Simulation summary

Crystal & Space group & Case & Functional & Remark & Result \\
\hline
galena (lead sulfide) & Fm$\bar{3}$m & (001) surface, t$_{film}$ = 14.8 Å & GGA-PBE & doubtful: it includes the strain energy of another functional's geometry & γ$_{surf}$ 0.19 J/m^2 \\
TiSiO4 & Cmmm & (010) surface, 9.4 Å film & HSE03 & - & calculated bandgap 1.78 eV \\
3R-tungsten disulfide & R3m & nanosheet, 3-layer & PBE+rVV10L & - & directionally averaged hole effective mass (harmonic mean) 0.779 m_e \\
ZnPS$_3$ & C2/m & nanosheet, 2-layer & rev-vdW-DF2 & - & VBM depth below vacuum 6.21 eV \\
TaMoSSe3 & P3m1 & neutral Mo vacancy, 24-atom cell & PBE+D3(BJ) & - & near-Fermi-level density of states (DOS, window half-width ≈ 0.4 eV) 0.673 states/eV per atom \\
RbNaS$_3$ & Cmc2$_1$ & - & MACE-MPA-0+D3(BJ) (machine-learned potential) & - & V/N 26.9 Å³ per atom \\
HfSSe & P$\bar{3}$m1 & nanosheet, 2-layer & SevenNet-l3i5+D3(BJ) (machine-learned potential) & - & cleavage energy E$_{cl}$ 0.43 J/m^2 \\
(100) SrBiO$_2$Cl surface & Cmcm & t$_{film}$ = 8.5 Å & r²SCAN & - & average nearest-neighbor distance 2.390 Å; extent of the slab's atomic coordinates along the surface normal 8.530 Å; shortest interatomic distance 2.062 Å \\